When V4Co2Si5 (Ibam) is calculated with DFT (r2SCAN), the electrons per atom (filled shells, V 3d) is 4.1, the band centre from the Fermi level (filled shells, V 3d) is -2.06 eV, the electrons per atom (filled shells, Co 3d) is 8.0, the band centre from the Fermi level (filled shells, Co 3d) is -2.24 eV, the electrons per atom (filled shells, Si 3p) is 2.9 and the band centre from the Fermi level (filled shells, Si 3p) is -4.45 eV.
When K2NaCrBr6 (P2_1/c) is calculated with r2SCAN+U+rVV10, the other spins edge below the valence band top is 0.00 eV and the other spins edge above the conduction band bottom is 1.56 eV.
When SrCaMgSbAs (Cmc2_1) is calculated with hybrid DFT (HSE06), the calculated band gap is 1.56 eV.
We ran DFT (r2SCAN) on Co2FeAl (P4/mmm) and found that its absorption of a small sphere in water (400 to 700 nm) is 12 μm²/μm³ and its absorption of a small sphere in water (700 to 1350 nm) is 6.6 μm²/μm³.
We ran r2SCAN+rVV10 on AuSbSe3 (C2/m) and found that its distance to the next valence band is 0.32 eV.
When Nb5H4 (I4/m) is calculated with DFT (r2SCAN), the nearest neighbours (Nb–H) is 1.92 Å.
When Sc2SeO6 (P321) is calculated with DFT (r2SCAN), the nearest neighbours (Se–O) is 1.79 Å and the nearest neighbours (Sc–O) is 2.05 Å.
We ran DFT (r2SCAN) on Mg4Pd3 (R-3) and found that its nearest neighbours (Mg–Pd) is 2.72 Å and its nearest neighbours (Mg–Mg) is 2.78 Å.
We ran DFT (r2SCAN) on Mg6Cu2Ag (Immm) and found that its plasma frequency is 4.94 eV, its rms Fermi velocity is 7.88 ×10⁵ m/s, its resistivity times mean free path is 17.1 ×10⁻¹⁶ Ω m², its lowest plasma frequency is 4.70 eV, its highest plasma frequency is 5.11 eV and its resistivity times mean free path along best axis is 16.2 ×10⁻¹⁶ Ω m².
We ran DFT (r2SCAN) on Sr2BeZrS5 (Cmc2_1) and found that its volume is 22.2 Å³ per atom.
We ran DFT (r2SCAN) on TiFeCo6 (P4/mmm) and found that its electrons per atom (filled shells, Ti 3d) is 3.0, its band centre from the Fermi level (filled shells, Ti 3d) is -2.69 eV, its electrons per atom (filled shells, Fe 3d) is 6.7, its band centre from the Fermi level (filled shells, Fe 3d) is -3.11 eV, its electrons per atom (filled shells, Co 3d) is 7.8 and its band centre from the Fermi level (filled shells, Co 3d) is -2.65 eV.
When LaY2Pd9 (P4/mmm) is calculated with DFT (r2SCAN), the permittivity at 633 nm (ε1) is 17 and the permittivity at 633 nm (ε2) is 14.
When Sc2RuCu2 (I4/mmm) is calculated with DFT (r2SCAN), the unscreened plasma energy of free electrons is 4.26 eV, the lowest plasmon is 12.49 eV, the sunlight absorbed by an opaque piece is 46 %, the daylight through a 10 nm film is 25 %, the width of hyperbolic range is 0.00 eV and the mean interband ε2 from 800 to 2500 nm is 30.
We ran r2SCAN with spin–orbit coupling on K5AsS4Cl2 (Amm2) and found that its valence spin splitting is 0.00 meV and its conduction spin splitting is 0.00 meV.
We ran hybrid DFT (HSE06) on LuAl3(BO3)4 (R32) and found that its calculated least direct gap is 7.78 eV and its calculated band gap with spin-orbit coupling is 7.70 eV.
We ran hybrid DFT (HSE06) on HfSnSe4 (C2/m) and found that its calculated least direct gap is 0.97 eV, its calculated band gap with spin-orbit coupling is 0.08 eV and its calculated least direct gap with spin-orbit coupling is 0.79 eV.
We ran DFT (r2SCAN) on La3Mg2Ag4 (C2/m) and found that its absorption of a small sphere in water (400 to 700 nm) is 31 μm²/μm³ and its absorption of a small sphere in water (700 to 1350 nm) is 4.4 μm²/μm³.
We ran DFT (r2SCAN) on Au2AgIn (Pmmn) and found that its elastic constant (C44) is 30.4 GPa, its elastic constant (C55) is 16.1 GPa and its elastic constant (C66) is 34.5 GPa.
We ran DFT (r2SCAN) on CaAuZn11 (C2/m) and found that its elastic constant (C46) is 2.6 GPa.
When β1-Mg3In is calculated with DFT (r2SCAN), the states at the Fermi level is 0.40 per eV per atom.
When CsRb2Mg2Cl7 (I4/mmm) is calculated with hybrid DFT (HSE06), the calculated band gap is 6.08 eV.
We ran DFT (r2SCAN) on Sr2IrPtSn4 (Amm2) and found that its bulk modulus is 65 GPa.
We ran r2SCAN+rVV10 on CsNpPo2 (P6_3/mmc) and found that its volume is 43.6 Å³ per atom.
When NiH3IO6·6H2O (Pc) is calculated with hybrid DFT (HSE06), the calculated least direct gap is 4.33 eV and the calculated band gap with spin-orbit coupling is 4.30 eV.
We ran DFT (r2SCAN) on BaMgTe2O7 (Ama2) and found that its hole mass (along a) is 0.92 m_e, its hole mass (along b) is 5.6 m_e and its hole mass (along c) is 24 m_e.
When SrRhCu2 (R-3m) is calculated with DFT (r2SCAN), the states at the Fermi level is 0.50 per eV per atom.
When Hf2TiS6 (C2/m) is calculated with r2SCAN+rVV10, the formation energy is -1.70 eV per atom.
When CaHfZn2 (P4/mmm) is calculated with DFT (r2SCAN), the plasma frequency is 3.95 eV, the rms Fermi velocity is 5.72 ×10⁵ m/s, the resistivity times mean free path is 18.5 ×10⁻¹⁶ Ω m², the lowest plasma frequency is 2.41 eV, the highest plasma frequency is 4.53 eV and the resistivity times mean free path along best axis is 14.3 ×10⁻¹⁶ Ω m².
We ran r2SCAN+U on AcCuPuO6 (C2) and found that its energy above hull is 40 meV/atom, its density is 7.75 g/cm³ and its formation energy with spin-orbit coupling is -2.568 eV/atom.
We ran DFT (r2SCAN) on Mn3Al5 (Cmmm) and found that its formation energy is -0.28 eV per atom.
When Sc2Mg3Al3 (Pm) is calculated with DFT (r2SCAN), the elastic constant (C44) is 47.7 GPa, the elastic constant (C55) is 29.6 GPa, the elastic constant (C66) is 20.8 GPa, the elastic constant (C15) is 4.7 GPa, the elastic constant (C25) is 4.0 GPa and the elastic constant (C35) is -12.9 GPa.
We ran r2SCAN+U on Rb2KPuF6 (C2/m) and found that its electrons per atom (filled shells, Rb 4p) is 6.0, its band centre from the valence band top (filled shells, Rb 4p) is -11.45 eV, its electrons per atom (filled shells, K 3p) is 6.0, its band centre from the valence band top (filled shells, K 3p) is -13.41 eV, its electrons per atom (filled shells, Pu 6d) is 1.0 and its band centre from the valence band top (filled shells, Pu 6d) is -5.62 eV.